First-principles data

Nb3CN2 (space group P-6m2), Ti substituting for Nb (next to 6 N), 1 in 12 by PBEsol -> length of lattice vector a 2.959 angstrom, lattice parameter c 8.501 angstrom, average distance from the impurity site to the 6 nearest atoms 2.188 angstrom, atomic volume change ΔΩ/Ω_0 -0.795 %
(11-20)-oriented ordered CaSe0.5Te0.5 surface (space group R-3m), thickness t = 8.7 Å by LDA -> calculated bandgap 1.8 eV
ordered Ga0.5Al0.5As0.25P0.75 (space group Fmm2) by r2SCAN -> mean P–neighbor distance (4 nearest neighbors) 2.373 angstrom
CdZn2O3 (space group P3m1), neutral O vacancy (next to 1 Cd and 3 Zn), 24-atom cell by PBE -> calculated largest spacing between adjacent energy levels near the Fermi level 1.011 eV, calculated occupied-unoccupied gap 1.011 eV